Simulation summary

r²SCAN+rVV10 gives ScPuI4 (space group P2/m, no. 10) a states at Fermi level with spin-orbit coupling of 0.52 per eV per atom.
DFT-r2SCAN predicts that TiW5 (space group Cmmm, no. 65) has a states at Fermi level with spin-orbit coupling of 0.47 per eV per atom and a cohesive energy with spin-orbit coupling of 7.14 eV/atom.
DFT-r2SCAN gives Pt5Cu2Ge (space group Pbam, no. 55) a states at Fermi level with spin-orbit coupling of 0.61 per eV per atom.
DFT-r2SCAN gives CaZrIr2Al (space group I-4m2, no. 119) a states at Fermi level with spin-orbit coupling of 0.52 per eV per atom and a cohesive energy with spin-orbit coupling of 5.60 eV/atom.
DFT-r2SCAN gives Rh3Sb (space group I4/mmm, no. 139) a states at Fermi level with spin-orbit coupling of 0.60 per eV per atom.
DFT-r2SCAN predicts that TiTaWRh (space group P4mm) has a states at Fermi level with spin-orbit coupling of 0.54 per eV per atom and a cohesive energy with spin-orbit coupling of 6.66 eV/atom.
DFT-r2SCAN predicts that TbIrGe (space group Pnma, no. 62) has a states at Fermi level with spin-orbit coupling of 0.34 per eV per atom.
r²SCAN+rVV10 gives Rb3Sc2PaTe6 (space group C2/m, no. 12) a states at Fermi level with spin-orbit coupling of 0.73 per eV per atom.
DFT-r2SCAN gives Zr4AuC2P (space group P-6m2, no. 187) a states at Fermi level with spin-orbit coupling of 0.40 per eV per atom.
DFT-r2SCAN predicts that Hf5TaC4 (space group C2/m) has a states at Fermi level with spin-orbit coupling of 0.48 per eV per atom and a cohesive energy with spin-orbit coupling of 7.63 eV/atom.
DFT-r2SCAN gives Zr6PtZn (space group I4/mmm) a states at Fermi level with spin-orbit coupling of 0.73 per eV per atom and a cohesive energy with spin-orbit coupling of 5.35 eV/atom.
DFT-r2SCAN predicts that AuSi (space group Cmcm, no. 63) has a states at Fermi level with spin-orbit coupling of 0.04 per eV per atom.
DFT-r2SCAN predicts that Ag4InBi (space group F-43m) has a states at Fermi level with spin-orbit coupling of 0.24 per eV per atom.
DFT-r2SCAN gives La2MgAg4Sn3 (space group P-4m2) a states at Fermi level with spin-orbit coupling of 0.37 per eV per atom.
DFT-r2SCAN predicts that Co3PtAl4 (space group P4/mmm) has a states at Fermi level with spin-orbit coupling of 0.22 per eV per atom and a cohesive energy with spin-orbit coupling of 4.85 eV/atom.
DFT-r2SCAN gives YPd2Sn4 (space group Pnma, no. 62) a states at Fermi level with spin-orbit coupling of 0.35 per eV per atom.